Simulation summary

crystal & case & method & remark & result \\
\hline
pristine Ru(0001) & reaction [C6H15O3Si]* + Hf(OtBu)4 → OtBu* + [C6H15O3Si]Hf(OtBu)3* (Hf(OtBu)4 = tetrakis(tert-butoxo)hafnium) at a full inhibitor layer of trimethoxy(propyl)silane (bound by Si(nPr)(OMe)3 → SiC6H15O3* + ½ H2; 1.9 per nm²), less one molecule per cell,, lateral cell area: 1.57 nm² & r²SCAN+rVV10 & not checked against measurements; other bonds change too & reaction energy (from the separated reactants to the adsorbed products) -1.97 eV \\
bare Cu(111) & reaction [C4H9S]* + Hf(NEtMe)4 → NEtMe* + [C4H9S]Hf(NEtMe)3* (Hf(NEtMe)4 = tetrakis(ethylmethylamido)hafnium) at a full inhibitor layer of butanethiol (bound by BuSH → C4H9S* + ½ H2; 6.1 per nm²), less one molecule per cell,, 1.48 nm² cell & r²SCAN+rVV10 & not checked against measurements; a product has no bond to the surface, and might desorb; a surface atom is drawn up, over an unknown barrier; the separated products may be too high & reaction energy (from the separated reactants to the separated products) 4.03 eV \\
SiF$_4$(ads) → SiF$_3$(ads) + F(ads) on Mo(110) at a Si precoverage of 14.3 nm⁻² & simulation cell of 1.12 nm² in the surface plane & RPBE//rev-vdW-DF2 & not checked against measurements & reaction energy (each species adsorbed separately) 0.13 eV \\
reaction AlH2(dmap)* → AlH(dmap)* + H* on Al-terminated θ-CuAl2(001) & dmap: 1-dimethylamino-2-propoxide & rev-vdW-DF2 & this method puts whole depositions too far uphill & reaction energy (each species adsorbed separately) 0.32 eV \\